Simulation summary

Calculations on a Rh-on-Co substitution (6-fold site) in Al5 Co2 [No. 194] (1-in-8 replacement) with LDA (remark: doubtful: it includes the strain energy of another functional's geometry) yield a ΔE_sub of -0.4 eV.

Calculations on As substituting for Sn in Ca2Pt2Sn [C2/m] (1 in 6) with PET-OMat-S (machine-learned potential) yield a ΔE_sub of -0.1 eV.

Calculations on an Au-on-Ag substitution (14-fold site) in Ag3 Sc4 Zr1 [No. 123] (1-in-12 replacement) with MACE-MPA-0 (machine-learned potential) yield a ΔE_sub of -1.1 eV.

Calculations on Lu substituting for Y in YFe2Ga2C [P4/mmm] (1 in 4) with PBEsol yield a ΔE_sub of 0.2 eV.

With r2SCAN+rVV10, we obtain for a Cr-on-Y substitution in AlB2-type yttrium diboride [No. 191] (1-in-8 replacement) a ΔE_sub of 1.6 eV.

With PBEsol, we obtain for a Te-on-P substitution in Ba5 P2 Sb1 [No. 69] (1-in-8 replacement) a ΔE_sub of -0.4 eV.

Calculations on a Fe-on-Co substitution in Co1 In1 Sc3 [No. 194] (1-in-6 replacement) with r2SCAN yield a ΔE_sub of 0.9 eV.

Calculations on a Mn-on-Mg substitution (3-fold site) in low-pressure magnesium boronitride (1-in-24 replacement) with PBEsol yield a ΔE_sub of 1.9 eV.

With SevenNet-l3i5+D3(BJ) (machine-learned potential), we obtain for a P-on-N substitution (site 2 of 4) in Al1 As2 Ga5 N4 [No. 8] (1-in-12 replacement) a ΔE_sub of 0.2 eV.

With r2SCAN+SOC, we obtain for a Mo-on-W substitution in Hf1 O12 W4 [No. 139] (1-in-16 replacement) (remark: doubtful: it includes the strain energy of another functional's geometry) a ΔE_sub of 0.2 eV.

Calculations on Mg substituting for Si in Heusler MnCo2Si [Fm-3m] (1 in 8) with PBEsol yield a ΔE_sub of 2.0 eV.

Calculations on a Hf-on-Sb substitution in In3 S6 Sb1 [No. 11] (1-in-4 replacement) with r2SCAN+rVV10 yield a ΔE_sub of -3.1 eV.

With PBEsol, we obtain for a Ge-on-Al substitution in Al1 Cu1 S1 Te1 [No. 24] (1-in-8 replacement) a ΔE_sub of 1.8 eV.

Calculations on a Ge-on-S substitution in β-gallium monosulfide (1-in-16 replacement) with TM (remark: doubtful: it includes the strain energy of another functional's geometry) yield a ΔE_sub of 3.4 eV.

Calculations on a Zn-on-Al substitution in Al1 Mo3 Nb3 Pt1 [No. 146] (1-in-4 replacement) with BEEF-vdW (remark: doubtful: it includes the strain energy of another functional's geometry) yield a ΔE_sub of 1.0 eV.

With r2SCAN, we obtain for a Ga-on-Ge substitution in calcium metagermanate perovskite [No. 62] (1-in-8 replacement) a ΔE_sub of 1.3 eV.